Compound & Symmetry & Method & Calculated energy band gap [eV] \\
\hline
ScPd$_5$Zn$_4$ & #123 & HISS & 0.00 \\